Calculated properties

Formula  Space group  System  Functional  Remark  Result
c-Si  -  tellurium–vacancy pair (TeSi–VSi)  HSE06  the host may rearrange around v_Si(-2)  binding energy (Te(Si)¹⁺ + Vac(Si)²⁻ -> (Te(Si)-Vac(Si))¹⁻, energy released on pairing) 2.81 eV; binding energy (Te(Si)⁰ + Vac(Si)²⁻ -> (Te(Si)-Vac(Si))²⁻, energy released on pairing) 2.77 eV
LaCuSnS₃  Cmcm, No. 63  -  r2SCAN  -  formation energy per atom -1.2 eV/atom